We ran r2SCAN on a Zn atom (neighbours O at 1.90, 1.95, 2.02 and 2.02 Å; nearest metal Ga at 2.81 Å; 2.21 Å from the defect) at an O vacancy (charge +2; the missing O was bonded to 1 Ga and 2 Zn; nearest metals Ga at 1.8 Å, Zn at 2.1 Å, Zn at 2.2 Å, Ga at 3.2 Å and Zn at 3.5 Å) in amorphous Ga-Zn oxide (Ga:Zn = 1:1) (remark: such values missed their lab check; a learned potential made the glass) and found that its ⁶⁷Zn C_Q is -15.6 MHz and its quadrupolar asymmetry parameter η_Q is 0.86.
We ran HSE06 on r²SCAN geometries on a Zn atom (bonded to 4 O; 3.27 Å from the defect) at an O vacancy holding one H (charge +1; as H on metal; the missing O was bonded to 1 In and 2 Ga; nearest metals In at 1.9 Å, Ga at 2.4 Å, Ga at 2.7 Å, Zn at 3.2 Å and Zn at 3.3 Å) in In-Ga-Zn oxide (amorphous, 2:1:1 metal atomic ratio) (remark: such values missed their lab check; a learned potential made the glass) and found that its ⁶⁷Zn C_Q is -34.3 MHz.
We ran HSE06 on r²SCAN geometries on a Zn atom (bonded to 4 O; 3.87 Å from the defect) at an O vacancy holding two H (charge +2; as one H on metal and a hydroxyl; the missing O was bonded to 4 In; nearest metals In at 2.3 Å, In at 2.3 Å, In at 2.3 Å, In at 2.6 Å and Ga at 3.6 Å) in low-density amorphous structure of InGaZnO₄ at 5.53 grams per cubic centimetre (remark: such values missed their lab check; a learned potential made the glass) and found that its ⁶⁷Zn C_Q is -22.9 MHz.
We ran LAK on r²SCAN geometries on a Zn atom (bonded to 5 O at 2.00 to 2.33 Å) in In-Ga-Zn oxide (amorphous, 2:1:2 metal atomic ratio) (defect-free quenched configuration #4) (remark: such values missed their lab check; a learned potential made the glass) and found that its ⁶⁷Zn C_Q is -19.1 MHz.